HSE06//r2SCAN+rVV10 run on initially unpassivated, dimerized germanium (100) in the buckled p(2×2) structure, after adsorbing 0.8 sulfur atoms per nm², removal of one surface atom as Ge(g), surface area of 1.28 nm² per cell (remark: not checked against measurements; an upper bound) finished: energy required for removal at the least strongly held site found, any ligands being taken from the surface = 3.75 eV
rev-vdW-DF2//r2SCAN+rVV10 run on SrO-terminated (001) face of tetragonal SrTiO3, bare to begin with, after each of 9.9 O per nm² is replaced by 2 F, removal of one surface atom as TiF4(g), surface area of 1.21 nm² per cell (remark: not checked against measurements; a rebuilt layer, which a real surface needn't reach; an upper bound) finished: energy required for removal at the least strongly held site found, any ligands being taken from the surface = 4.76 eV